LAK on r2SCAN geometries predicts that an In atom (bonded to 6 O; 3.80 Å from the defect) at interstitial H (charge -1; as a hydroxyl; nearest metals Zn at 2.5 Å, Ga at 2.7 Å, In at 2.7 Å, Zn at 2.7 Å and In at 2.9 Å) in amorphous indium gallium zinc oxide with an atomic ratio of In:Ga:Zn = 3:1:1 (remark: such values missed their lab check, which had only other elements; a learned potential made the glass; it may ionize in a larger cell; metals trap two of the electrons, and in HSE06 such forms are almost never as stable as charge +1) has a quadrupole coupling C_Q of ¹¹⁵In of -296 MHz.
HSE06 on r2SCAN geometries predicts that an In atom (bonded to 5 O; 3.35 Å from the defect) at interstitial H (charge -1; as H on metal; nearest metals In at 1.9 Å, In at 2.1 Å, In at 2.9 Å, In at 3.3 Å and In at 3.4 Å) in a-In2O3 (remark: such values missed their lab check, which had only other elements; a learned potential made the glass; usually not the lowest form at this charge) has a quadrupole coupling C_Q of ¹¹⁵In of 197 MHz.
HSE06 on r2SCAN geometries gives an In atom (bonded to 6 O; 3.81 Å from the defect) at interstitial H (charge +1; as a hydroxyl; nearest metals In at 2.5 Å, Ga at 2.5 Å, In at 2.6 Å, In at 2.7 Å and Zn at 2.8 Å) in amorphous indium gallium zinc oxide with an atomic ratio of In:Ga:Zn = 3:1:2 (remark: such values missed their lab check, which had only other elements; a learned potential made the glass) a quadrupole coupling C_Q of ¹¹⁵In of 290 MHz.
DFT (r2SCAN) gives an In atom (bonded to 5 O; 3.36 Å from the defect) at interstitial H (charge -1; as a hydroxyl; nearest metals Zn at 2.5 Å, In at 2.7 Å, In at 2.8 Å, In at 3.0 Å and Zn at 3.1 Å) in amorphous indium gallium zinc oxide with an atomic ratio of In:Ga:Zn = 2:1:2 (remark: such values missed their lab check, which had only other elements; a learned potential made the glass; metals trap two of the electrons, and in HSE06 such forms are almost never as stable as charge +1; includes a lasting rearrangement of the glass) a quadrupole coupling C_Q of ¹¹⁵In of -67 MHz and a field-gradient asymmetry η of 0.69.
DFT (r2SCAN) gives an In atom (bonded to 6 O; 3.52 Å from the defect) at interstitial H (charge +1; as a hydroxyl; nearest metals In at 2.6 Å, Ga at 2.6 Å, In at 2.7 Å, In at 2.8 Å and In at 3.5 Å) in amorphous ternary oxide containing indium and gallium in a mole ratio of 2 to 1 (remark: such values missed their lab check, which had only other elements; a learned potential made the glass) a quadrupole coupling C_Q of ¹¹⁵In of 309 MHz and a field-gradient asymmetry η of 0.78.
HSE06 on r2SCAN geometries gives an In atom (bonded to 5 O; to 6 O without the defect; 3.43 Å from the defect) at an O vacancy (charge +2; the missing O was bonded to 4 In; nearest metals In at 2.3 Å, In at 2.7 Å, In at 2.7 Å, In at 2.8 Å and In at 3.4 Å) in amorphous ternary oxide containing indium and zinc in a mole ratio of 5 to 1 (remark: such values missed their lab check, which had only other elements; a learned potential made the glass; the sign means little, as η is near 1) a quadrupole coupling C_Q of ¹¹⁵In of 269 MHz.
DFT (r2SCAN) predicts that an In atom (bonded to 4 O at 2.03 to 2.12 Å) in amorphous indium gallium zinc oxide with an atomic ratio of In:Ga:Zn = 10:1:1 (quenched, defect-free, sample ID 6) (remark: such values missed their lab check, which had only other elements; a learned potential made the glass) has a quadrupole coupling C_Q of ¹¹⁵In of -232 MHz and a field-gradient asymmetry η of 0.58.
DFT (r2SCAN) gives an In atom (with a share of the trapped electrons; neighbours O at 2.22, 2.23, 2.27, 2.43 and 2.58 Å; nearest metal Ga at 2.88 Å; 1.66 Å from the defect) at an O vacancy (charge 0; the missing O was bonded to 1 In and 2 Ga; nearest metals In at 1.7 Å, Ga at 1.8 Å, Ga at 2.6 Å, Ga at 3.1 Å and In at 3.8 Å) in amorphous indium gallium zinc oxide with an atomic ratio of In:Ga:Zn = 3:2:1 (remark: such values missed their lab check, which had only other elements; a learned potential made the glass) a quadrupole coupling C_Q of ¹¹⁵In of 96 MHz and a field-gradient asymmetry η of 0.60.
LAK on r2SCAN geometries gives an In atom (bonded to 5 O and 1 H; to 5 O without the defect; 1.88 Å from the defect) at interstitial H (charge -1; as H on metal; nearest metals Zn at 1.6 Å, In at 1.9 Å, Zn at 2.2 Å, Zn at 3.1 Å and In at 3.2 Å) in amorphous ternary oxide containing indium and zinc in a mole ratio of 1 to 5 (remark: such values missed their lab check, which had only other elements; a learned potential made the glass; usually not the lowest form at this charge; includes a lasting rearrangement of the glass) a quadrupole coupling C_Q of ¹¹⁵In of 153 MHz.
DFT (r2SCAN) gives an In atom (bonded to 6 O; 2.79 Å from the defect) at interstitial H (charge -1; as a hydroxyl; nearest metals Ga at 2.4 Å, In at 2.6 Å, In at 2.7 Å, In at 2.8 Å and In at 2.9 Å) in amorphous In-Ga oxide (In:Ga = 3:1) (remark: such values missed their lab check, which had only other elements; a learned potential made the glass; metals trap two of the electrons, and in HSE06 such forms are almost never as stable as charge +1; includes a lasting rearrangement of the glass) a quadrupole coupling C_Q of ¹¹⁵In of 144 MHz and a field-gradient asymmetry η of 0.40.
HSE06 on r2SCAN geometries predicts that an In atom (bonded to 6 O; 3.47 Å from the defect) at an O vacancy holding one H (charge -1; as H on metal; the missing O was bonded to 1 In and 2 Ga; nearest metals Ga at 2.0 Å, Ga at 2.2 Å, In at 2.3 Å, In at 2.8 Å and In at 3.5 Å) in amorphous ternary oxide containing indium and gallium in a mole ratio of 1 to 1 (remark: such values missed their lab check, which had only other elements; a learned potential made the glass; metals trap two of the electrons, and in HSE06 such forms are almost never as stable as charge +1; includes a lasting rearrangement of the glass) has a quadrupole coupling C_Q of ¹¹⁵In of -232 MHz.
LAK on r2SCAN geometries predicts that an In atom (bonded to 5 O; to 6 O without the defect; 2.31 Å from the defect) at an O vacancy holding one H (charge +1; as H on metal; the missing O was bonded to 2 In and 1 Ga; nearest metals Ga at 1.9 Å, In at 2.3 Å, In at 2.3 Å, Zn at 3.0 Å and In at 3.7 Å) in amorphous In-Ga-Zn oxide (In:Ga:Zn = 1:2:1) (remark: such values missed their lab check, which had only other elements; a learned potential made the glass) has a quadrupole coupling C_Q of ¹¹⁵In of 87 MHz.
LAK on r2SCAN geometries gives an In atom (bonded to 5 O; 3.92 Å from the defect) at interstitial H (charge +1; as a hydroxyl; nearest metals Zn at 2.4 Å, Zn at 2.4 Å, In at 2.6 Å, Ga at 2.7 Å and In at 2.9 Å) in amorphous indium gallium zinc oxide with an atomic ratio of In:Ga:Zn = 5:1:6 (remark: such values missed their lab check, which had only other elements; a learned potential made the glass) a quadrupole coupling C_Q of ¹¹⁵In of -159 MHz.
LAK on r2SCAN geometries predicts that an In atom (bonded to 5 O; to 6 O without the defect; 2.49 Å from the defect) at an O vacancy holding one H (charge -1; as H on metal; the missing O was bonded to 4 In; nearest metals In at 1.7 Å, In at 2.4 Å, In at 2.5 Å, In at 2.5 Å and Zn at 2.8 Å) in amorphous ternary oxide containing indium and zinc in a mole ratio of 2 to 1 (remark: such values missed their lab check, which had only other elements; a learned potential made the glass; it may ionize in a larger cell; metals trap two of the electrons, and in HSE06 such forms are almost never as stable as charge +1; includes a lasting rearrangement of the glass) has a quadrupole coupling C_Q of ¹¹⁵In of 283 MHz.
DFT (r2SCAN) gives an In atom (bonded to 6 O; 2.58 Å from the defect) at interstitial H (charge +1; as a hydroxyl; nearest metals Zn at 2.5 Å, In at 2.6 Å, Zn at 2.6 Å, Zn at 2.6 Å and In at 3.0 Å) in amorphous ternary oxide containing indium and zinc in a mole ratio of 1 to 2 (remark: such values missed their lab check, which had only other elements; a learned potential made the glass; includes a lasting rearrangement of the glass) a quadrupole coupling C_Q of ¹¹⁵In of -259 MHz and a field-gradient asymmetry η of 0.37.